ScTi3 (P6_3/mmc, #194), neutral Ti self-interstitial (Ti_i), 24-atom host supercell, Ti-rich regime; DFT-PBEsol; energy of formation: 2.17 eV
Sr2Cu4AlGe3 (P-4m2, #115), neutral Ge vacancy (V_Ge) (4-fold site), 30 atoms per supercell, pure elements as reference; PET-OMAD-S (machine-learned potential); energy of formation: 2.16 eV